Within TASK on r²SCAN geometries, 4H-SiC (P63mc) doped with beryllium to 3.0×10²¹ cm⁻³ (6.25% of the carbon sites) (periodic array of neutral dopants, site beside 4 Si (quasi-cubic), at the undoped r2SCAN lattice, site symmetry 3m, no spin-orbit coupling) (remark: not checked against measurements; another form is close in energy, and other methods may prefer it; the valence band edge is ill-defined) is found to have a calculated mean energy of the minority-spin Be p level in the gap (above the valence band edge) of 0.75 eV, a calculated bottom of the minority-spin Be p level in the gap (above the valence band edge) of 0.18 eV, a calculated top of the minority-spin Be p level in the gap (above the valence band edge) of 1.03 eV, a filling of the minority-spin Be p level in the gap of 100 % and a share on Be of the minority-spin Be p level in the gap of 28 %.